DFT results

harmonic transition-state theory on RPBE//rev-vdW-DF2 predicts that the dissociation of SiH₂I₂* into SiHI₂* and H* on the Si-terminated (112) surface of tetragonal WSi₂ precovered with 14.5 Si/nm² (slab area 1.24 × 10⁻¹⁴ cm² per cell) (remark: the surface itself rearranges; the layer rearranges into a lower form than its reference; the search may have missed a lower arrangement of the layer) has a log10 of the reaction probability per collision from the gas (300 °C) of -9.5.
harmonic transition-state theory on RPBE//rev-vdW-DF2 gives CH₃CH₂OH* dissociation to CH₂CH₂OH* + H* on CH₂CHCHCH₂/Ru(0001) with 2.0 CH₂CHCHCH₂ species/nm² (slab area 1.02 × 10⁻¹⁴ cm² per cell) (remark: any barrier to entering the layer is left out) a log10 of the reaction probability per collision from the gas (300 °C, if the layer doesn't block it) of -15.1.
harmonic transition-state theory on rev-vdW-DF2 gives HF* → F* + H* on Si-terminated C54 TiSi₂(111) with 15.4 F/nm² precoverage (slab area 1.36 × 10⁻¹⁴ cm² per cell) (remark: this method missed its lab check on clean surfaces' barriers; the layer has a lower arrangement that the search missed; the surface itself rearranges; counts from the reactant's rearranged layer; may include a further rebuilding of the surface) a log10 of the reaction probability per collision from the gas (300 °C, if the layer doesn't block it) of -4.0.
harmonic transition-state theory on rev-vdW-DF2 predicts that the reaction Rh(C2H4)2(Cp)* → Rh(cyclo[CCHCHCHCH])(C2H4)2* + H* on Rh(211) precovered with 7.9 O per nm² (slab area 1.78 × 10⁻¹⁴ cm² per cell) (remark: this method missed its lab check on clean surfaces' barriers; the barrier may be too high, as the path starts above the reactants' lowest state; may be too fast, as any rise to the separated fragments isn't counted) has a log10 of the reaction probability per collision from the gas (300 °C, if the layer doesn't block it) of -5.7.
harmonic transition-state theory on optB88-vdW//rev-vdW-DF2 gives Al–(Me-amd) bond cleavage in Al(Me-amd)I2* on Al-terminated NiAl(100), giving AlI₂* + Me-amd* (Me-amd: N,N'-dimethylacetamidinate) (remark: the same calculation in rev-vdW-DF2 missed its lab check on barriers; the surface itself rearranges; only an estimate, as no saddle converged; further bonds break past the saddle) a log10 of the reaction probability per collision from the gas (300 °C) of 0.0.
harmonic transition-state theory on rev-vdW-DF2 gives the decomposition of surface-bound SiHCl₃ to surface-bound SiHCl₂ and Cl on Si-terminated NbSi₂(101̄2) bearing an Cl precoverage of 9.1 per nm² (slab area 1.53 × 10⁻¹⁴ cm² per cell) (remark: this method missed its lab check on clean surfaces' barriers; the layer has a lower arrangement that the search missed; the surface itself rearranges; counts from the reactant's rearranged layer; the top may be too high, as its layer is in a higher form than the reactant's; the search may have missed a lower arrangement of the layer; may include a further rebuilding of the surface) a log10 of the reaction probability per collision from the gas (300 °C, if the layer doesn't block it) of -20.9.
harmonic transition-state theory on RPBE//rev-vdW-DF2 gives the reaction Ir(acac)(CO)2* → Ir(acac)(CO)* + CO* on Ir(111) precovered with 7.4 O per nm² (1.61 nm² cell, acac: acetylacetonate) (remark: may be too fast, as any rise to the separated fragments isn't counted) a log10 of the reaction probability per collision from the gas (300 °C, if the layer doesn't block it) of -13.7.
harmonic transition-state theory on RPBE//rev-vdW-DF2 predicts that the reaction Mo((CH3)3CN)2(N(CH3)2)2* → Mo((CH3)3CN)2(N(CH3)2)* + N(CH3)2* on Si-terminated tetragonal MoSi2(112) precovered with 3.6 I per nm² (slab area 1.65 × 10⁻¹⁴ cm² per cell) (remark: any barrier to entering the layer is left out; no saddle was found on the path; may be too fast, as any rise to the separated fragments isn't counted) has a log10 of the reaction probability per collision from the gas (300 °C, if the layer doesn't block it) of -32.8.
harmonic transition-state theory on rev-vdW-DF2 gives the reaction MoH2(EtCp)2* → MoH(EtCp)2* + H* on Mo(110) precovered with 1.7 (EtCp) per nm² (slab area 1.75 × 10⁻¹⁴ cm² per cell) (remark: this method missed its lab check on clean surfaces' barriers; may be too fast, as any rise to the separated fragments isn't counted) a log10 of the reaction probability per collision from the gas (300 °C, if the layer doesn't block it) of 0.0.
harmonic transition-state theory on r²SCAN+rVV10//rev-vdW-DF2 predicts that the reaction IrF6* → IrF5* + F* on Si-terminated IrSi(011) (axes b < a < c) precovered with 7.6 Cl per nm² (1.57 nm² cell) (remark: the same calculation in rev-vdW-DF2 missed its lab check on clean surfaces' barriers; the barrier may be too high, as the path starts above the reactants' lowest state; the layer rearranges into a higher form than its reference, and a lower one may exist; any barrier to entering the layer is left out; the saddle is mainly another motion than the bond's breaking; may be too fast, as any rise to the separated fragments isn't counted) has a log10 of the reaction probability per collision from the gas (300 °C, if the layer doesn't block it) of 0.0.
harmonic transition-state theory on optB88-vdW//rev-vdW-DF2 predicts that the reaction Ru(CO)4* → Ru(CO)3* + CO* on Al-terminated RuAl(100) precovered with 13.0 H per nm² (1.07 nm² cell) (remark: the same calculation in rev-vdW-DF2 missed its lab check on clean surfaces' barriers; the saddle has no imaginary mode on a rigid slab; the layer rearranges into a higher form than its reference, and a lower one may exist; may be too fast, as any rise to the separated fragments isn't counted) has a log10 of the reaction probability per collision from the gas (300 °C, if the layer doesn't block it) of 0.0.
harmonic transition-state theory on optB88-vdW//rev-vdW-DF2 gives C₂H₂* dissociation to 2 CH* on CoAl(110) (mixed Al/Co termination) with a CO coverage of 4.4 nm⁻² (slab area 0.91 × 10⁻¹⁴ cm² per cell) (remark: the same calculation in rev-vdW-DF2 missed its lab check on clean surfaces' barriers; any barrier to entering the layer is left out) a log10 of the reaction probability per collision from the gas (300 °C, if the layer doesn't block it) of 0.0.
harmonic transition-state theory on optB88-vdW//rev-vdW-DF2 predicts that the Si₃H₈* → SiH₃SiHSiH₃* + H* reaction on tmm-precovered (2.1 tmm/nm²) RuSi(110) of CsCl type with Ru/Si termination (0.97 nm² cell, tmm: trimethylenemethane) (remark: the same calculation in rev-vdW-DF2 missed its lab check on clean surfaces' barriers; the barrier may be far too high, as the path may not begin at the reactant's lowest pose) has a log10 of the reaction probability per collision from the gas (300 °C, if the layer doesn't block it) of 0.0.
harmonic transition-state theory on RPBE//rev-vdW-DF2 predicts that the reaction NiCp(NO)* → Ni(Cp)* + NO* on Ni/Si-terminated NiSi(111) precovered with 2.6 N(CH3)2 per nm² (slab area 1.16 × 10⁻¹⁴ cm² per cell) (remark: the layer rearranges into a higher form than its reference, and a lower one may exist; may be too fast, as any rise to the separated fragments isn't counted) has a log10 of the reaction probability per collision from the gas (300 °C, if the layer doesn't block it) of -12.5.
harmonic transition-state theory on r²SCAN+rVV10//rev-vdW-DF2 gives the reaction SiH3CH3* → SiH2CH3* + H* on Si-terminated CoSi2(111) precovered with 2.7 Me-amd per nm² (1.49 nm² cell, Me-amd: N,N'-dimethylacetamidinate) (remark: the same calculation in rev-vdW-DF2 missed its lab check on clean surfaces' barriers; the layer has a lower arrangement that the search missed; counts from the reactant's rearranged layer; the top may be too high, as its layer is in a higher form than the reactant's) a log10 of the reaction probability per collision from the gas (300 °C, if the layer doesn't block it) of -5.4.
harmonic transition-state theory on RPBE//rev-vdW-DF2 gives the reaction AlH(CH3)2* → Al(CH3)2* + H* on Al-terminated γ-TiAl(110) precovered with 7.3 I per nm² (slab area 1.37 × 10⁻¹⁴ cm² per cell) (remark: the layer has a lower arrangement that the search missed; the surface itself rearranges; counts from the reactant's rearranged layer; the search may have missed a lower arrangement of the layer; may include a further rebuilding of the surface; the barrier may be too low, as DFT didn't follow the whole path; any barrier to entering the layer is left out) a log10 of the reaction probability per collision from the gas (300 °C, if the layer doesn't block it) of -8.3.
harmonic transition-state theory on r²SCAN+rVV10//rev-vdW-DF2 gives the reaction RhCl(CO)2* → RhCl(CO)* + CO* on Si-terminated MnP-type RhSi(011) (axes b < a < c) precovered with 7.6 CH3 per nm² (slab area 1.58 × 10⁻¹⁴ cm² per cell) (remark: the same calculation in rev-vdW-DF2 missed its lab check on clean surfaces' barriers; the layer rearranges into a higher form than its reference, and a lower one may exist; the search may have missed a lower arrangement of the layer; the barrier may be far too high, as the top wasn't joined to the reactant; no saddle, as the path falls straight to the products; may be too fast, as any rise to the separated fragments isn't counted) a log10 of the reaction probability per collision from the gas (300 °C, if the layer doesn't block it) of 0.0.
harmonic transition-state theory on optB88-vdW//rev-vdW-DF2 predicts that the reaction Co(Me-amd)2* → Co(CH3NC(CH3)NCH2)(Me-amd)* + H* on Co/Si-terminated CoSi(100) precovered with 10.2 H per nm² (1.56 nm² cell, Me-amd: N,N'-dimethylacetamidinate) (remark: the same calculation in rev-vdW-DF2 missed its lab check on clean surfaces' barriers; the barrier may be far too high, as the path may not begin at the reactant's lowest pose; any barrier to entering the layer is left out; may be too fast, as any rise to the separated fragments isn't counted) has a log10 of the reaction probability per collision from the gas (300 °C, if the layer doesn't block it) of -0.9.
harmonic transition-state theory on r²SCAN+rVV10//rev-vdW-DF2 gives the reaction Ti(N(CH3)2)2Cl2* → Ti(N(CH3)2)Cl2* + N(CH3)2* on Al-terminated Al3Ti(110) precovered with 2.9 N(CH3)2 per nm² (slab area 1.4 × 10⁻¹⁴ cm² per cell) (remark: the same calculation in rev-vdW-DF2 missed its lab check on clean surfaces' barriers; may include the slab's own magnetism; the layer rearranges into a higher form than its reference, and a lower one may exist; may be too fast, as any rise to the separated fragments isn't counted) a log10 of the reaction probability per collision from the gas (300 °C, if the layer doesn't block it) of -12.4.
harmonic transition-state theory on r²SCAN+rVV10//rev-vdW-DF2 predicts that SiHCl₃* dissociation to SiHCl₂* + Cl* on the (110) face of Si-terminated Mo₃Si carrying 3.7 PF₃ per nm² (slab area 1.35 × 10⁻¹⁴ cm² per cell) (remark: the same calculation in rev-vdW-DF2 missed its lab check on clean surfaces' barriers; a lower path, on which other bonds change too, may exist; any barrier to entering the layer is left out) has a log10 of the reaction probability per collision from the gas (300 °C, if the layer doesn't block it) of -5.8.